Simulation summary

LaHf2N3 [P-3m1]; DFT-r2SCAN; optical absorption per unit volume of a small spherical particle in water between 400 and 700 nm 37 μm²/μm³; optical absorption per unit volume of a small spherical particle in water between 700 and 1350 nm 5.7 μm²/μm³
CaLaRh4 [F-43m]; DFT-r2SCAN; optical absorption per unit volume of a small spherical particle in water between 400 and 700 nm 17 μm²/μm³; optical absorption per unit volume of a small spherical particle in water between 700 and 1350 nm 3.1 μm²/μm³